Simulation summary

Q: What does r2SCAN meta-GGA give for missing O atom near the interface of amorphous Y2O3 with amorphous SiO2 (site with 2 Si and 1 Y neighbors in amorphous SiO2, 0.2 Å away from interface 1) (remark: one site in one model; a metastable level in HSE06; the same calculation in HSE06 missed its lab check)?
A: The thermodynamic transition level ε(+1/0) relative to the valence band maximum of amorphous Y2O3 is 0.01 eV.